DFT results

Mn5Si3-type Y5Si3, (0001) slab
functional: DFT (r2SCAN)
surface energy: 1.21 J m⁻²